## bare monoclinic ZrO2(-111), surface Zr atom (bonded to 6 O, and to O of the adsorbate; 1.3 Å below the adsorbate-free surface's top heavy atom) beside intact adsorbed AlMe2(OiPr), coverage 0.75 per nm²
PBEsol ΔSCF on r²SCAN+rVV10 geometries results
remark: its lab check passed, but had no case like this; its calibration, in a metal, may not carry over; less sure for a transition metal in a compound
Zr 3d5/2 core ionization energy (relative to the vacuum level of the surface with no adsorbate, calibrated using one experimental peak): 186.45 eV